compound & symmetry & functional & ρλ along the worst axis [×10⁻¹⁶ Ω m²] \\
\hline
Pd$_2$Zn$_2$In & P4/mbm, tetragonal & DFT-r2SCAN & 12.6 \\